First-principles data

Calculations on the reaction O-SiHMe(OEt)* + H2O → O-SiHMe(OH)* + EtOH (co-reactant's ligand exchange; following O-H* + SiHMe(OEt)2 → O-SiHMe(OEt)* + EtOH; the grafted Si is bonded to one O of the surface) on α-cristobalite SiO2(101) with a single-silanol surface concentration of 4.9 × 10¹⁴ cm⁻² (lateral cell size 1.63 nm²) with HSE06-D3(BJ)//r2SCAN+rVV10 (remark: not checked against measurements) yield an initial-state adsorption energy ΔE_ads (negative if energetically favourable) of -0.77 eV, a reaction energy from separated reactants to separated products of 0.06 eV, a reaction energy at the best site found, after byproduct desorption and relative to the separated reactants of 0.01 eV, an E(adsorbed products before desorption) − E(separated reactants) of -0.78 eV and a ΔE_des (gaseous product) of 0.84 eV.

With HSE06-D3(BJ)//r2SCAN+rVV10, we obtain for the reaction H2S(g) → SH* + H* (dissociative adsorption; SH goes to the Ga atom and H to the As atom) at two bonded surface atoms (bare Ga and bare As) on clean (2×2)-reconstructed GaAs(111)A surface (lateral cell area of 1.66 nm²) (remark: not checked against measurements) a binding energy before reaction (negative if bound) of -0.50 eV and an E(product) − E(separated reactants) of -0.73 eV.

Calculations on the reaction AsH3(g) + CH3* → AsH2* + CH4(g) (exchange with a surface group; the molecule's H atom bonds to the surface group's C atom, and the rest of the molecule stays on the surface) at a surface Ga atom on mixed-dimer (2×4) reconstruction of otherwise bare GaP(001) (H* on an P next to the site, 2.36 nm² cell) with HSE06-D3(BJ)//r2SCAN+rVV10 (remark: not checked against measurements) yield a binding energy before reaction (negative if bound) of -0.72 eV, a reaction energy from separated reactants to separated products of -0.76 eV, an energy of reaction from isolated reactants to adsorbed products, before any product desorbs of -0.92 eV and an energy required to desorb the gaseous product of 0.15 eV.

With rev-vdW-DF2//r2SCAN+rVV10, we obtain for the etch step (*Ge)2GeBr2 + Br(g) → (*Ge)GeBr3 + *Ge• (Br• breaking the Ge-Ge back bond; once the site has reacted with 1 HBr) on (2×1) Ge(100) with H on every dimer atom, one each (A = 1.28 nm² per surface cell) (remark: not checked against measurements; its electronic state is in doubt; the radical is already chemically bound; without the halogen atom's spin-orbit coupling) an initial-state adsorption energy E_ads (negative values indicate binding) of -1.43 eV.

Calculations on the reaction SiH4(g) → SiH3* + H* (dissociative adsorption) at two top atoms that face each other across a trough (bare Si and bare Si) on H-covered Si(110) surface, apart from the reacting sites (lateral cell area of 1.25 nm²) with RPBE//r2SCAN+rVV10 (remark: not checked against measurements) yield a binding energy before reaction (negative if bound) of 0.10 eV and an E(product) − E(separated reactants) of -1.84 eV.

Calculations on the ligand transfer F* + SiCl2(CH3)2 → Cl* + SiFCl(CH3)2, which hands Cl to a top Al atom (originally bonded to 5 F) on α-AlF3(11-20) (A = 1.39 nm² per surface cell) with ωB97M-V//r2SCAN+rVV10 (remark: not checked against measurements) yield an initial-state adsorption energy E_ads (negative values indicate binding) of -1.15 eV, a reaction energy from the separated reactants to the separated products of -0.21 eV, an energy of reaction from the isolated reactants to the adsorbed products, without desorption of -1.12 eV and an E_des(product) of 0.91 eV.

With RPBE//r2SCAN+rVV10, we obtain for the reaction B(C2H5)3(g) + H* → B(C2H5)2* + C2H6(g) (exchange with a surface group; the molecule's C atom bonds to the surface group's H atom, and the rest of the molecule stays on the surface) at a surface N adatom on H-covered InN(0001)-(2×2) surface with N adatoms (lateral cell area of 1.30 nm²) (remark: not checked against measurements) a binding energy before reaction (negative if bound) of -0.02 eV, a reaction energy from separated reactants to separated products of -0.78 eV, an energy of reaction from isolated reactants to adsorbed products, before any product desorbs of -0.60 eV and an energy required to desorb the gaseous product of -0.18 eV.

With ωB97M-V//r2SCAN+rVV10, we obtain for the ligand transfer F* + B(OCH3)3 → OCH3* + BF(OCH3)2, which hands OCH3 to a top Ga atom (originally bonded to 3 F and 2 O) on fluorinated β-Ga2O3(010) with 11.6 F/nm² (A = 1.37 nm² per surface cell) (remark: not checked against measurements; the surface is metastable, as it has a lower form) an initial-state adsorption energy E_ads (negative values indicate binding) of -2.07 eV, a reaction energy from the separated reactants to the separated products of -0.16 eV, an energy of reaction from the isolated reactants to the adsorbed products, without desorption of -0.50 eV, an E_des(product) of 0.34 eV and an E_rxn for the most stable form of the surface found, isolated reactants to isolated products of -0.36 eV.

With ωB97M-V//r2SCAN+rVV10, we obtain for the ligand transfer F* + TiCl4 → Cl* + TiFCl3, which hands Cl to a top Zr atom (originally bonded to 5 F and 3 O; already with 1 Cl in place of as many F) on fluorinated monoclinic ZrO2(-111) surface at a F coverage of 18.0 nm⁻² (A = 1.33 nm² per surface cell) (remark: not checked against measurements; the starting surface has a lower form; the surface is metastable, as it has a lower form) an initial-state adsorption energy E_ads (negative values indicate binding) of -0.54 eV and an energy of reaction from the isolated reactants to the adsorbed products, without desorption of -0.37 eV.

With r2SCAN+rVV10, we obtain for the reaction O-Hf(OtBu)3* + H2O → O-Hf(OH)(OtBu)2* + tBuOH (co-reactant's ligand exchange; following O-H* + Hf(OtBu)4 → O-Hf(OtBu)3* + tBuOH; the grafted Hf is bonded to two O of the surface) on hydroxylated monoclinic HfO2(-111) surface with terminal and bridging OH densities of 2.3 and 2.3 nm⁻², respectively (lateral cell area of 1.31 nm²) (remark: not checked against measurements) a binding energy before reaction (negative if bound) of -1.37 eV, a reaction energy from separated reactants to separated products of -0.23 eV, an energy of reaction from isolated reactants to adsorbed products, before any product desorbs of -1.50 eV and an energy required to desorb the gaseous product of 1.27 eV.

Calculations on the reaction O-H* + TiCp(OMe)3 → O-Ti(C5H5)(OMe)2* + MeOH (first ligand exchange) on hydroxylated anatase TiO2(001), with 4.7 terminal OH per nm² (1.28 nm² cell) with rev-vdW-DF2//r2SCAN+rVV10 (remark: not checked against measurements) yield a binding energy before reaction (negative if bound) of -0.84 eV, a reaction energy from separated reactants to separated products of -0.48 eV, an E(separated products, best site found) − E(separated reactants) of -0.76 eV, an energy of reaction from isolated reactants to adsorbed products, before any product desorbs of -0.80 eV and an energy required to desorb the gaseous product of 0.32 eV.

With RPBE//r2SCAN+rVV10, we obtain for the etch step (*N)2(*NH)SiCl + H2O(g) → (*N)(*NH)SiCl(OH) + *NH (H2O breaking the Si-N back bond (to *N)) on β-Si3N4(0001) slab covered with 6.0 Cl/nm² and 6.0 NH/nm² (1.50 nm² slab model) (remark: not checked against measurements) a binding energy of the reactant to the surface (negative if bound) of 0.03 eV, an energy change on forming the product from the separated reactants of 0.88 eV and a product energy relative to the separated reactants at the best site found of 0.80 eV.

Calculations on the reaction PH3(g) → PH2* + H* (dissociative adsorption) at the two atoms of one dimer (bare As and bare As) on clean c(4×4)β-reconstructed AlAs(001) surface (dimer at the middle position of its block, surface cell of 1.28 nm²) with RPBE//r2SCAN+rVV10 (remark: not checked against measurements) yield an initial-state adsorption energy ΔE_ads (negative if energetically favourable) of 0.14 eV.

Calculations on the ligand transfer F* + SnCl4 → Cl* + SnFCl3, which hands Cl to a top La atom (originally bonded to 9 F) on LaF3 (0001) surface (A = 1.33 nm² per surface cell) with ωB97M-V//r2SCAN+rVV10 (remark: not checked against measurements) yield an initial-state adsorption energy E_ads (negative values indicate binding) of -1.26 eV, a reaction energy from the separated reactants to the separated products of 0.14 eV, an energy of reaction from the isolated reactants to the adsorbed products, without desorption of -1.16 eV and an E_des(product) of 1.30 eV.

Calculations on the reaction N-H* + WF6 → N-WF5* + HF (first ligand exchange) on GaN(10-10) slab whose top Ga atoms each carry one NH2 and whose top N atoms each carry one H (lateral cell size 0.99 nm²) with r2SCAN+rVV10 (remark: not checked against measurements; includes a rearrangement of the surface; other bonds change too) yield an initial-state adsorption energy ΔE_ads (negative if energetically favourable) of -1.61 eV.

Calculations on the reaction OH* + N2H4 → NHNH2* + H2O (surface group's replacement) on hydroxylated ZnO (wurtzite) (0001), 5.6 bridging OH/nm^2 (lateral cell area of 1.08 nm²) with HSE06-D3(BJ)//r2SCAN+rVV10 (remark: not checked against measurements; a more strongly bound state lies off this path; the polar slab has an unscreened field) yield a binding energy before reaction (negative if bound) of -1.49 eV.

With rev-vdW-DF2//r2SCAN+rVV10, we obtain for the etch step (*N)(*O)2SiF + HCl(g) → (*N)(*O)SiClF + *OH (HCl breaking the Si-O back bond) on amorphous Si2N2O surface with 1.7 NH2/nm², 3.4 OH/nm² and 3.4 NH/nm² (reacting Si with initial Si–F 1.59 Å, Si–O 1.62 and 1.62 Å and Si–N 1.70 Å, 1.62 Å bond cleaved, 1.18 nm² supercell) (remark: not checked against measurements; a proton is already shared or passed in the adsorbed state; one patch of a glass that a learned potential made; one site of one small amorphous model; the surface is metastable, as it has a lower form) a binding energy of the reactant to the surface (negative if bound) of -0.70 eV.

With HSE06-D3(BJ)//r2SCAN+rVV10, we obtain for the reaction N-AlMe2* + NH2 → N-AlMe(NH2)* + Me (ligand's substitution by a radical; following N-H* + AlMe3 → N-AlMe2* + CH4; the grafted Al is bonded to one N and one NH2 of the surface) on AlN(10-10), with one NH2 on each top Al and one H on each top N (0.93 nm² cell) (remark: not checked against measurements) a binding energy before reaction (negative if bound) of -0.35 eV, a reaction energy from separated reactants to separated products of -1.21 eV, an energy of reaction from isolated reactants to adsorbed products, before any product desorbs of -1.43 eV and an energy required to desorb the gaseous product of 0.22 eV.

With HSE06-D3(BJ)//r2SCAN+rVV10, we obtain for the reaction O-Ta(NtBu)(NEt2)2* + H2O → O-Ta(NtBu)(NEt2)(OH)* + HNEt2 (co-reactant's ligand exchange; following O-H* + Ta(NtBu)(NEt2)3 → O-Ta(NtBu)(NEt2)2* + HNEt2; the grafted Ta is bonded to one O and two OH of the surface) on hydroxylated α-phase Al2O3(0001) at 15.3 bridging OH per nm² (lateral cell size 1.37 nm²) (remark: not checked against measurements; includes a rearrangement of the surface) an initial-state adsorption energy ΔE_ads (negative if energetically favourable) of -0.74 eV.

Calculations on the reaction Si2H6(g) → SiH3* + SiH3* (dissociative adsorption; SiH3 goes to the Ge atom and SiH3 to the Ga atom) at the two atoms of one dimer (bare Ge and bare Ga) on otherwise H-saturated Ge(001)(2×1) (lateral cell area of 2.56 nm²) with rev-vdW-DF2//r2SCAN+rVV10 (remark: not checked against measurements) yield a binding energy before reaction (negative if bound) of -0.36 eV and an E(product) − E(separated reactants) of -1.17 eV.

Calculations on the reaction N2H4 → NHNH2* + H* (dissociative adsorption) on clean Ta(110) (lateral cell area of 1.23 nm²) with r2SCAN+rVV10 (remark: not checked against measurements) yield a binding energy before reaction (negative if bound) of -1.89 eV and an E(product) − E(separated reactants) of -3.92 eV.

With RPBE//r2SCAN+rVV10, we obtain for the reaction SiH3Cl(g) → SiH2Cl* + H* (dissociative adsorption; SiH2Cl goes to the Ge atom and H to the Sn atom) at the two atoms of one dimer (bare Ge and bare Sn) on otherwise H-saturated Ge(001)(2×1) (lateral cell area of 2.56 nm²) (remark: not checked against measurements) a binding energy before reaction (negative if bound) of 0.17 eV and an E(product) − E(separated reactants) of -0.57 eV.